First-principles data

compound	space group	system	theory	result
Pd3Hg4	P4/mmm	-	r²SCAN+rVV10	bulk modulus K 115 GPa
SrCu<sub>2</sub>F<sub>6</sub>	Fmmm	-	r2SCAN	largest atom-resolved magnetic moment 0.74 μB; magnetic polarization J 0.00 T; E(lowest non-FM order) − E(FM) -75 meV per magnetic atom
Sc<sub>16</sub>RuGa<sub>6</sub>Al<sub>8</sub>Si	Fm-3m	-	r2SCAN	bulk modulus K 87 GPa
ThCo<sub>2</sub>Si<sub>2</sub>	I4/mmm	no spin	r2SCAN	density ρ 8.74 g/cm^3; cohesive energy 5.65 eV/atom; total DOS at the Fermi energy 0.766 per eV per atom